| crystal | space group | case | method | remark | result |
|---|---|---|---|---|---|
| tetragonal SrCaMgAl$_{7}$ | P$\bar{4}$m2 | - | DFT (LDA) | - | density of states within about 0.4 eV of the Fermi level 0.289 states/eV per atom |
| trigonal Ag$_{3}$HfRh$_{8}$ | P3m1 | - | r2SCAN+SOC | - | density of states within about 0.4 eV of the Fermi level 0.925 states/eV per atom |
| rhombohedral TiWCo$_{9}$Cu | R3m | +0.75% [1$\bar{1}$00] uniaxial strain | DFT-PBEsol | - | density of states within about 0.4 eV of the Fermi level 1.095 states/eV per atom; spin polarisation near the Fermi level -46.15 %; largest spin moment on one atom 1.359 μB; energy relative to the unstrained cell 0.540 meV/atom; uniaxial stress, positive in tension 2.077 GPa |
| PuIn2 | Cmmm | +0.75% biaxial strain in the (100) plane | HSEsol | not the ground state | density of states within about 0.4 eV of the Fermi level 0.430 states/eV per atom |
| Sr8AuN4 | R-3m | +1.2% shear strain between [11-20] and [0001] | DFT-PBEsol | - | density of states within about 0.4 eV of the Fermi level 0.273 states/eV per atom; energy relative to the unstrained cell 0.102 meV/atom; shear stress 0.102 GPa |
| Co2Mn2Y | I4/mmm | - | vdW-DF2 | doubtful | density of states within about 0.4 eV of the Fermi level 0.980 states/eV per atom; largest spin moment on one atom 2.850 μB |
| tetragonal V$_{4}$Fe$_{4}$Zn$_{3}$Cu | I4mm | - | DFT (r2SCAN) | doubtful | density of states within about 0.4 eV of the Fermi level 0.630 states/eV per atom; spin polarisation near the Fermi level -25.02 %; largest spin moment on one atom 2.165 μB |
| rhombohedral Hf$_{3}$VS$_{8}$ | R$\bar{3}$m | - | rev-vdW-DF2+SOC | doubtful | density of states within about 0.4 eV of the Fermi level 0.333 states/eV per atom; largest spin moment on one atom 1.012 μB |
| cubic LiScPdGe | P$\bar{4}$3m | - | mBEEF | - | density of states within about 0.4 eV of the Fermi level 0.426 states/eV per atom |
| trigonal GeIn$_{4}$STe$_{6}$ | P$\bar{3}$m1 | (0001) in-plane biaxial strain of -2% | rev-vdW-DF2 | - | density of states within about 0.4 eV of the Fermi level 0.388 states/eV per atom; energy relative to the unstrained cell 4.294 meV/atom; mean in-plane stress, positive in tension -1.167 GPa |
| tetragonal HfZr$_{2}$Zn$_{3}$ | P4/mmm | - | DFT (LDA) | - | density of states within about 0.4 eV of the Fermi level 0.509 states/eV per atom |
| MgHfRh4Zn2 | P4/mmm | P4/mmm ordered phase, 100% dissimilar pairs | DFT-PBEsol | - | density of states within about 0.4 eV of the Fermi level 0.398 states/eV per atom |
| hexagonal UCo$_{6}$Ge$_{6}$ | P6/mmm | - | hybrid DFT (HSE06) | - | density of states within about 0.4 eV of the Fermi level 0.254 states/eV per atom; spin polarisation near the Fermi level -13.57 %; largest spin moment on one atom 1.824 μB |
| monoclinic Ba$_{3}$Sr$_{3}$Ir$_{3}$Al$_{2}$Ga | Cm | -1.6% [010] uniaxial strain | hybrid DFT (HSE06) | - | density of states within about 0.4 eV of the Fermi level 0.648 states/eV per atom; energy relative to the unstrained cell 1.211 meV/atom; uniaxial stress, positive in tension -0.704 GPa |
| tetragonal HfNbF$_{6}$ | P4/mmm | P4/mmm chemical order, 67% hetero-pairs | DFT-PBEsol | - | density of states within about 0.4 eV of the Fermi level 0.676 states/eV per atom; energy relative to the Fm-3m order -3.790 meV/atom |
| hexagonal NbW$_{3}$Se$_{6}$Te$_{2}$ | P$\bar{6}$m2 | - | DFT (r2SCAN) | doubtful: the average over energy may be far from the value at the Fermi level itself, and can even change the other way | density of states within about 0.4 eV of the Fermi level 0.252 states/eV per atom |